Ca3 Li1 O6 Sb1 (11-20) surface [R-3c]
functional: r2SCAN
surface energy: 1.12 J/m²

S1 Se1 Sn1 (001) surface [Pmn2_1]
functional: r2SCAN
surface energy: 0.03 J/m²

Fe1 Ge1 Mn2 (100) surface [F-43m]
functional: r2SCAN
surface energy: 1.61 J/m²

Al6 Ca4 O14 (100) surface [Fmm2]
functional: r2SCAN
remark: may be polar
surface energy: 1.54 J/m²

Nb4Al [Fmmm], (001) surface
functional: r2SCAN
surface energy: 2.10 J/m²

C1 Mo1 N1 Zr2 (110) surface [P4/nmm]
functional: r2SCAN
surface energy: 1.92 J/m²

GeSi4Br2 [P-3m1], (10-12) surface
functional: r2SCAN+D4
surface energy: 0.77 J/m²

SrRhGe3 [I4mm], (112) surface
functional: r2SCAN
surface energy: 0.95 J/m²

I1 O6 Zn3 (11-20) surface [R3]
functional: r2SCAN
surface energy: 0.56 J/m²

Al1 Co4 Fe2 Pt9 (001) surface [P4/mmm]
functional: r2SCAN
remark: perhaps lowered by a distortion
surface energy: 2.08 J/m²

Co1 Fe3 Ti4 (10-11) surface [R-3m]
functional: r2SCAN
surface energy: 2.70 J/m²

Ge4 Sc2 Ti3 (101) surface [Pnma]
functional: r2SCAN
surface energy: 1.55 J/m²